gas-phase protolysis Ir(cod)Cp + HI → Ir(cod)I + CpH, cod: 1,5-cyclooctadiene | ωB97X-D3(BJ) | ΔS of reaction at 1 bar and 298 K 41.6 J/(mol K) | ΔZPE of reaction 9.0 kJ/mol
gas-phase reaction MoO2Br2 + Si(NH2)4 → MoO2(NH2)Br + SiBr(NH2)3, second reactant: a molecular model of an amino group; surface modeled: silicon nitride | ωB97X-D3(BJ) (remark: the pair has a much lower bound form, so the molecule may stay on the site instead) | ΔS of reaction at 1 bar and 298 K 26.1 J/(mol K) | ΔZPE of reaction -2.8 kJ/mol
reaction of PtF5I with HI to form PtF4I2 and HF in the gas phase | ωB97X-D3(BJ) | ΔS of reaction at 1 bar and 298 K 1.4 J/(mol K) | ΔZPE of reaction 2.8 kJ/mol
reaction of In(CH3)Cl2 with HCl to form InCl3 and CH4 in the gas phase | ωB97X-D3(BJ) | ΔS of reaction at 1 bar and 298 K -22.8 J/(mol K) | ΔZPE of reaction 8.7 kJ/mol
the gas-phase ligand exchange SiHCl(CH3)2 + BH3 → SiH2ClCH3 + BH2CH3 | ωB97X-D3(BJ) | ΔS of reaction at 1 bar and 298 K 22.5 J/(mol K) | ΔZPE of reaction 2.2 kJ/mol
reaction of InF3 with PH3 to form In(PH2)F2 and HF in the gas phase | ωB97X-D3(BJ) | ΔS of reaction at 1 bar and 298 K 6.9 J/(mol K) | ΔZPE of reaction 2.6 kJ/mol
vapor-phase oxidative addition (OA) step RhCl3 + CH3CH2I → Rh(C2H5)Cl3I | ωB97X-D3(BJ) (remark: a ground state's spin is unsure; a species has a lower, rearranged form) | ΔS of reaction at 1 bar and 298 K -160.9 J/(mol K) | ΔZPE of reaction 3.2 kJ/mol
W(CH3)6 + Si2H6 → W(SiH3)(CH3)5 + SiH3CH3 (silylation, gas phase) | ωB97X-D3(BJ) | ΔS of reaction at 1 bar and 298 K 5.0 J/(mol K) | ΔZPE of reaction 2.7 kJ/mol
vapor-phase oxidative addition (OA) step Ru(CH2CHCHCH2)(CO)2 + HBr → RuH(CH2CHCHCH2)Br(CO)2 | ωB97X-D3(BJ) (remark: a species has a lower, rearranged form) | ΔS of reaction at 1 bar and 298 K -145.2 J/(mol K) | ΔZPE of reaction 10.7 kJ/mol
the gas-phase protolysis Sn(CH3O)2(CH3)2 + CH3OH → Sn(CH3O)3(CH3) + CH4 | ωB97X-D3(BJ) | ΔS of reaction at 1 bar and 298 K -41.9 J/(mol K) | ΔZPE of reaction -0.7 kJ/mol
exchange reaction VCl4(g) + Zn(C2H5)2(g) → V(C2H5)Cl3(g) + Zn(C2H5)Cl(g) | ωB97X-D3(BJ) | ΔS of reaction at 1 bar and 298 K 7.6 J/(mol K) | ΔZPE of reaction 0.3 kJ/mol
exchange reaction SiH2I2(g) + SiF4(g) → SiHFI2(g) + SiHF3(g) | ωB97X-D3(BJ) | ΔS of reaction at 1 bar and 298 K 19.4 J/(mol K) | ΔZPE of reaction 0.6 kJ/mol